rev-vdW-DF2 gives an ordered monolayer of the carboxylic acid C13H26O2 (R-COOH → RCOO* + ½ H2, R = dodecyl) on pristine (111) facet of Al (grafting density 3.63 molecules/nm², 1 per simulation cell) (remark: this kind of calculation missed its lab check; such tilts were far too large) a chain tilt angle from the surface normal of 51 °.
rev-vdW-DF2 predicts that an ordered monolayer of the alkyne C20H38 (R-C≡CH → RCC* + ½ H2, R = octadecyl) on pristine (111) facet of Rh (grafting density 5.36 molecules/nm², 1 per simulation cell) (remark: this kind of calculation missed its lab check; such tilts were far too large) has a chain tilt angle from the surface normal of 2 °.
rev-vdW-DF2 gives an ordered monolayer of the alcohol C4H10O (R-OH → RO* + H*, R = butyl, H* on a surface anion) on bare (110)-oriented RuO₂ surface (grafting density 2.55 molecules/nm², 1 per simulation cell) (remark: this kind of calculation missed its lab check; r2SCAN+rVV10's magnetism here may be an artefact; such tilts were far too large; without spin, though the layer may be magnetic) a chain tilt angle from the surface normal of 60 °.
rev-vdW-DF2 gives an ordered monolayer of the thiol C6HF5S (R-SH → RS* + ½ H2, R = pentafluorophenyl) on pristine (111) facet of Ir (grafting density 2.62 molecules/nm², 1 per simulation cell) (remark: this kind of calculation missed its lab check; such tilts were far too large; a ring has leant over, and binds through its carbons) a chain tilt angle from the surface normal of 70 °.